First-principles data

Within r2SCAN, an O atom (bonded to 2 In and 1 Zn; 1.69 Å from the defect) at an O vacancy (charge +2; the missing O was bonded to 3 In and 1 Zn; nearest metals In at 2.2 Å, In at 2.4 Å, In at 2.8 Å, In at 3.3 Å and Zn at 3.5 Å) in amorphous InGaZnO4 with a low mass density of 5.53 g cm⁻³ (remark: such values missed their lab check; a learned potential made the glass; includes a lasting rearrangement of the glass) is found to have a nuclear quadrupole coupling constant C_Q of ¹⁷O of 5.26 MHz and a η (EFG) of 0.74.